copper (space group Fm-3m), Ti_Cu–S_Cu defect pair, 108-site supercell, pair separation 4.54 Å, lattice-site separation 4.37 Å, 2 common host neighbors
functional: r²SCAN
shortest S-Cu interatomic distance: 2.46 Å
displacement of S from the ideal lattice site: 0.14 Å